When a surface Cu atom (bonded to 8 Cu, and to Cl and W of the adsorbate; 0.1 Å above the adsorbate-free surface's top heavy atom; one of 2 alike) beside the adsorbed product of the step WCl5 → WCl4* + Cl* on bare Cu(100) (coverage 0.99 per nm²) is calculated with r²SCAN+rVV10 (remark: may be in another magnetic state; the product may have lower forms), the shortest Cu–Cu bond is 2.51 Å, the longest Cu–Cu bond is 2.59 Å, the surface–adsorbate Cu–Cl bond length is 2.33 Å and the surface–adsorbate Cu–W bond length is 3.09 Å.